DFT results

Compound & Space group & Theory & Spin moment of Ru [μB] \\
\hline
RuO2 (ruthenia) & Pa-3 & DFT (LDA) & 0.00 \\